First-principles data

(10-10)-oriented wurtzite indium monoantimonide surface (#186), slab thickness = 12.1 Å | LAK | electron affinity: 3.9 eV [observed: InSb (cubic, F-43m): electron affinity 4.59 eV]
(010)-oriented Pb6SSe2Te3 surface (#12), slab thickness = 19.9 Å | PBE | electron affinity: 4.2 eV
ordered W0.5Mo0.5O3 (#6), 2D sheet, 1L | rev-vdW-DF2 (remark: doubtful) | electron affinity: 7.2 eV
rock-salt GaN (Fm-3m), (001) surface, 12.7 Å film | PBEsol+D3 | electron affinity: 4.7 eV [observed: GaN (wurtzite, P63mc): electron affinity 4.1 eV (298 K)]
ordered Mg0.5Zn0.5Cl2 (#12), 2D sheet, 1L | PBE+D3(BJ) | electron affinity: 3.3 eV
PbBi2Te4, 2D sheet | PBEsol | electron affinity: 4.4 eV
(010)-oriented GeSiN2O surface (#9), slab thickness = 8.5 Å | PBEsol | electron affinity: 4.4 eV
(110)-oriented lithium iodide surface (#225), slab thickness = 8.4 Å | RPBE | electron affinity: 2.0 eV [observed: LiI (Fm-3m): electron affinity 1.4 eV]
(100)-oriented ordered In0.5Ga0.5As surface (#31), slab thickness = 8.3 Å | HSEsol | electron affinity: 3.7 eV
Sn2GeSSe5, 2D sheet | PBE (remark: doubtful) | electron affinity: 5.2 eV
vacancy-ordered double perovskite caesium hexachloroplumbate(IV) (#225), (110) surface plane, slab thickness = 15.3 Å | PW91 | electron affinity: 6.0 eV
WSSe (#160), 2D sheet, 3-layer | SCAN (remark: doubtful) | electron affinity: 5.4 eV